Calculated properties

ScFe6Co6 [Immm]
functional: DFT (r2SCAN)
energy of formation: -0.11 eV per atom

Cr2VMoO8 [Cm]
functional: r2SCANh
energy of formation: -2.38 eV per atom

Cs4RbGdTe4 [I222]
functional: DFT (PBE)
energy of formation: -1.16 eV per atom

Tc2LaKO6 [P4/mmm]
functional: DFT (r2SCAN)
energy of formation: -2.32 eV per atom

MoAc2H6 [Fm-3m]
functional: DFT (r2SCAN)
energy of formation: -0.51 eV per atom

CsHgFeF6 [F-43m]
functional: r2SCAN+U
energy of formation: -2.38 eV per atom

NbTmHo2O7 [Cm]
functional: DFT (PBE)
energy of formation: -3.35 eV per atom

K2SiP2 [Ibam]
functional: LAK
energy of formation: -0.63 eV per atom